First-principles data

1. B_C + H near the 4H-SiC/SiO2 interface (polar faces), 1.3 Å into the 4H-SiC from interface 1, the Si face, (0001), of 4H-SiC against SiO2: DFT-HSE06 (remark: one site in one model; its depth differs with its charge; this method missed its lab check) isotropic B-11 hyperfine coupling of the atom with the most spin (charge state +1) 7.8 MHz